Formula  Symmetry  System  Method  Work function [eV]
Nb2Mo3Si10  Fmmm  (010) surface, 8.0 Å film  HSE03  4.3
Li4CuNBr2  Immm  (100) surface plane, t_film = 9.1 Å  PBEsol  3.4